Simulation summary

Within r2SCAN + spin-orbit coupling, conduction-band electrons in Rb<sub>2</sub>SnO<sub>2</sub> (P2<sub>1</sub>2<sub>1</sub>2<sub>1</sub>) is found to have a 600 K Seebeck coefficient when doped to 1e+18 carriers per cubic centimeter of -682 μV K⁻¹, a 600 K Seebeck coefficient when doped to 1e+19 carriers per cubic centimeter of -485 μV K⁻¹, a 600 K Seebeck coefficient when doped to 1e+20 carriers per cubic centimeter of -292 μV K⁻¹ and a 600 K Seebeck coefficient when doped to 1e+21 carriers per cubic centimeter of -115 μV K⁻¹.
Within HSE06 + spin-orbit coupling, conduction-band electrons in Cd(N<sub>2</sub>H<sub>5</sub>)<sub>2</sub>(SO<sub>4</sub>)<sub>2</sub> (P-1) is found to have a 600 K Seebeck coefficient when doped to 1e+18 carriers per cubic centimeter of -562 μV K⁻¹, a 600 K Seebeck coefficient when doped to 1e+19 carriers per cubic centimeter of -365 μV K⁻¹, a 600 K Seebeck coefficient when doped to 1e+20 carriers per cubic centimeter of -178 μV K⁻¹ and a 600 K Seebeck coefficient when doped to 1e+21 carriers per cubic centimeter of -50 μV K⁻¹.
Within HSE06 + spin-orbit coupling, conduction-band electrons in KYO<sub>2</sub> (R-3m) is found to have a 600 K Seebeck coefficient when doped to 1e+18 carriers per cubic centimeter of -639 μV K⁻¹, a 600 K Seebeck coefficient when doped to 1e+19 carriers per cubic centimeter of -442 μV K⁻¹, a 600 K Seebeck coefficient when doped to 1e+20 carriers per cubic centimeter of -249 μV K⁻¹ and a 600 K Seebeck coefficient when doped to 1e+21 carriers per cubic centimeter of -93 μV K⁻¹.
Within r2SCAN + spin-orbit coupling, holes in Na5WO4N (Cmc21) (remark: The holes are so heavy that they may hop rather than move in bands, which the calculation assumes) is found to have a 600 K Seebeck coefficient when doped to 1e+18 carriers per cubic centimeter of 880 μV K⁻¹, a 600 K Seebeck coefficient when doped to 1e+19 carriers per cubic centimeter of 681 μV K⁻¹, a 600 K Seebeck coefficient when doped to 1e+20 carriers per cubic centimeter of 483 μV K⁻¹ and a 600 K Seebeck coefficient when doped to 1e+21 carriers per cubic centimeter of 287 μV K⁻¹.
Conduction-band electrons in BaSb (P-62m) was studied in r2SCAN + spin-orbit coupling (remark: The undoped crystal's own electrons and holes change the coefficient by 10 μV/K or more up to 10¹⁹ per cm³ at 600 K and up to 10¹⁹ at 900 K, and the second set's often at heavier doping and lower temperature too. Those values hang on the gap, and on giving electrons and holes the same relaxation time. r2SCAN usually makes a gap too narrow. HSE06 gives these bands a gap of 0.51 eV), where its 600 K Seebeck coefficient when doped to 1e+18 carriers per cubic centimeter equals -291 μV K⁻¹, its 600 K Seebeck coefficient when doped to 1e+19 carriers per cubic centimeter equals -338 μV K⁻¹, its 600 K Seebeck coefficient when doped to 1e+20 carriers per cubic centimeter equals -186 μV K⁻¹ and its 600 K Seebeck coefficient when doped to 1e+21 carriers per cubic centimeter equals -74 μV K⁻¹.
Within r2SCAN + spin-orbit coupling, valence-band holes in NaInW<sub>2</sub>O<sub>8</sub> (P2/c) is found to have a 600 K Seebeck coefficient when doped to 1e+18 carriers per cubic centimeter of 789 μV K⁻¹, a 600 K Seebeck coefficient when doped to 1e+19 carriers per cubic centimeter of 591 μV K⁻¹, a 600 K Seebeck coefficient when doped to 1e+20 carriers per cubic centimeter of 393 μV K⁻¹ and a 600 K Seebeck coefficient when doped to 1e+21 carriers per cubic centimeter of 197 μV K⁻¹.
Within r2SCAN + spin-orbit coupling, conduction-band electrons in YBiV<sub>2</sub>O<sub>8</sub> (I-4m2) is found to have a 600 K Seebeck coefficient when doped to 1e+18 carriers per cubic centimeter of -759 μV K⁻¹, a 600 K Seebeck coefficient when doped to 1e+19 carriers per cubic centimeter of -561 μV K⁻¹, a 600 K Seebeck coefficient when doped to 1e+20 carriers per cubic centimeter of -363 μV K⁻¹ and a 600 K Seebeck coefficient when doped to 1e+21 carriers per cubic centimeter of -167 μV K⁻¹.
Valence-band holes in Pt(SO<sub>4</sub>)<sub>2</sub> (C2/m) was studied in r2SCAN + spin-orbit coupling (remark: The holes are so heavy that they may hop rather than move in bands, which the calculation assumes), where its 600 K Seebeck coefficient when doped to 1e+18 carriers per cubic centimeter equals 803 μV K⁻¹, its 600 K Seebeck coefficient when doped to 1e+19 carriers per cubic centimeter equals 605 μV K⁻¹, its 600 K Seebeck coefficient when doped to 1e+20 carriers per cubic centimeter equals 406 μV K⁻¹ and its 600 K Seebeck coefficient when doped to 1e+21 carriers per cubic centimeter equals 203 μV K⁻¹.
Electrons in GaAs (P42/mnm) was studied in r2SCAN + spin-orbit coupling (remark: The undoped crystal's own electrons and holes change the coefficient by 10 μV/K or more up to 10¹⁸ per cm³ at 900 K, and the second set's often at heavier doping and lower temperature too. Those values hang on the gap, and on giving electrons and holes the same relaxation time. r2SCAN usually makes a gap too narrow. HSE06 gives these bands a gap of 1.24 eV), where its 600 K Seebeck coefficient when doped to 1e+18 carriers per cubic centimeter equals -470 μV K⁻¹, its 600 K Seebeck coefficient when doped to 1e+19 carriers per cubic centimeter equals -276 μV K⁻¹ and its 600 K Seebeck coefficient when doped to 1e+20 carriers per cubic centimeter equals -118 μV K⁻¹.
Within r2SCAN + spin-orbit coupling, valence-band holes in orthorhombic Sb<sub>2</sub>Se<sub>3</sub> (Pnma) (remark: The undoped crystal's own electrons and holes change the coefficient by 10 μV/K or more up to 10¹⁸ per cm³ at 900 K, and the second set's often at heavier doping and lower temperature too. Those values hang on the gap, and on giving electrons and holes the same relaxation time. r2SCAN usually makes a gap too narrow. HSE06 gives these bands a gap of 1.31 eV) is found to have a 600 K Seebeck coefficient when doped to 1e+18 carriers per cubic centimeter of 654 μV K⁻¹, a 600 K Seebeck coefficient when doped to 1e+19 carriers per cubic centimeter of 456 μV K⁻¹, a 600 K Seebeck coefficient when doped to 1e+20 carriers per cubic centimeter of 259 μV K⁻¹ and a 600 K Seebeck coefficient when doped to 1e+21 carriers per cubic centimeter of 95 μV K⁻¹.
Within HSE06 + spin-orbit coupling, conduction-band electrons in Pt<sub>2</sub>Sc<sub>2</sub>O<sub>7</sub> (Fd-3m) is found to have a 600 K Seebeck coefficient when doped to 1e+18 carriers per cubic centimeter of -642 μV K⁻¹, a 600 K Seebeck coefficient when doped to 1e+19 carriers per cubic centimeter of -444 μV K⁻¹, a 600 K Seebeck coefficient when doped to 1e+20 carriers per cubic centimeter of -250 μV K⁻¹ and a 600 K Seebeck coefficient when doped to 1e+21 carriers per cubic centimeter of -87 μV K⁻¹.
Within HSE06 + spin-orbit coupling, conduction-band electrons in AgAlGeO<sub>4</sub> (I-4) is found to have a 600 K Seebeck coefficient when doped to 1e+18 carriers per cubic centimeter of -469 μV K⁻¹, a 600 K Seebeck coefficient when doped to 1e+19 carriers per cubic centimeter of -275 μV K⁻¹ and a 600 K Seebeck coefficient when doped to 1e+20 carriers per cubic centimeter of -107 μV K⁻¹.